| crystal | system | method | remark | O 1s XPS binding energy shift vs. the mean over O atoms in the defect-free film [eV] |
|---|---|---|---|---|
| a-InGaO (In:Ga = 2:1) | O atom (neighbours Ga at 1.80 Å (which has 4 O), Ga at 1.82 Å (4 O), In at 2.20 Å (6 O); 2.54 Å from the defect) at an O vacancy (charge +2; the missing O was bonded to 1 In and 2 Ga; nearest metals Ga at 2.6 Å, In at 2.7 Å, In at 2.9 Å, Ga at 2.9 Å and Ga at 3.5 Å) | HSE06 ΔSCF on r2SCAN geometries | not checked against measurements; a learned potential made the glass; includes a lasting rearrangement of the glass; without the cell's charged background, about 0.2 eV higher per unit of positive charge | 0.64 |